First-principles data

We ran ωB97M(2)//PBE0-D3(BJ) on the gas-phase reaction MgCp(iBu) → MgCp + iBu (remark: not checked against measurements) and found that its reaction enthalpy for bond cleavage at 298 K is 250.2 kJ mol⁻¹.

We ran ωB97M-V//PBE0-D3(BJ) on the gas-phase reaction InMe2(nBu) → InMe2 + nBu (remark: not checked against measurements) and found that its reaction enthalpy for bond cleavage at 298 K is 252.4 kJ mol⁻¹, its ΔG (298 K, 1 bar) is 198 kJ mol⁻¹, its ΔG (500 K, 1 bar) is 158 kJ mol⁻¹ and its ΔG (700 K, 1 bar) is 119 kJ mol⁻¹.

When the gas-phase reaction SiMeF3 → SiMeF2 + F is calculated with PBE0-D3(BJ), the reaction enthalpy for bond cleavage at 298 K is 658.4 kJ mol⁻¹ and the entropy of reaction at 298 K and 1 bar is 155 J/(mol K).

We ran PBE0-D3(BJ) on the gas-phase reaction ZrCl4(OH2) → ZrCl4 + H2O (remark: not checked against measurements) and found that its reaction enthalpy for bond cleavage at 298 K is 58.1 kJ mol⁻¹ and its entropy of reaction at 298 K and 1 bar is 120 J/(mol K).

When the gas-phase reaction TiPhCl3 → TiCl3 + Ph is calculated with r2SCAN-D4//PBE0-D3(BJ) (remark: not checked against measurements), the reaction enthalpy for bond cleavage at 298 K is 261.8 kJ mol⁻¹.

We ran ωB97M(2)//PBE0-D3(BJ) on the gas-phase reaction W(CO)5(N2) → W(CO)4(N2) + CO (remark: this method missed its lab check) and found that its reaction enthalpy for bond cleavage at 298 K is 190.3 kJ mol⁻¹.

When the gas-phase reaction SiMe3(CH2tBu) → SiMe3 + CH2tBu is calculated with PBE0-D3(BJ), the reaction enthalpy for bond cleavage at 298 K is 350.5 kJ mol⁻¹ and the entropy of reaction at 298 K and 1 bar is 200 J/(mol K).

We ran ωB97M(2)//PBE0-D3(BJ) on the gas-phase reaction InHCl2 → InHCl + Cl (remark: not checked against measurements) and found that its reaction enthalpy for bond cleavage at 298 K is 384.9 kJ mol⁻¹.